{"formula": "BaTe3O7", "sg": "P21/c", "case": "at 300 K", "xc": "r²SCAN", "50% thermal conductivity accumulation frequency [cm^-1]": 33, "90% thermal conductivity accumulation frequency [cm^-1]": 254}